DFT results

When SrRhNi (space group Imma) is calculated with PBEsol, the aggregate compressional wave velocity VP is 4.594 km/s, the transverse acoustic velocity vT in polycrystalline form is 2.393 km/s and the θD from elastic constants is 308.5 K.
We ran HISS on rhombohedral Ni₃Zn₃Si (space group R3̄m, #166) and found that its computed energy gap is 0.00 eV.
When B2 calcia is calculated with PBEsol, the energy relative to the rock-salt phase is 460.3 meV per atom.
When HfSnSe2Te2 (space group P-3m1) is calculated with r²SCAN+D3(BJ), the DOS within ~0.2 eV of EF is 0.136 states/eV per atom.
When trigonal BaBiSbO₆ (space group P312, #149) is calculated with WC (remark: doubtful: it includes the strain energy of another functional's geometry), the formation energy referenced to the P3̄1m phases of BaSb₂O₆ and BaBi₂O₆ is 3.051 meV per atom.
We ran LDA (VWN) on cubic InNiBi (space group F4̄3m, #216) and found that its computed energy gap is 0.00 eV.
When trigonal ordered GaTe₀.₁₂₅Se₀.₈₇₅ (space group P3m1, #156) (-1.5% uniaxial strain along [11-20]) is calculated with r²SCAN+D3(BJ) (remark: without LO-TO splitting), the highest optical phonon frequency at Γ is 310 cm-1.
When triclinic Hg₃Sb₂BrCl (space group P1, #1) is calculated with HSE06+D3(BJ), the computed energy gap is 0.31 eV.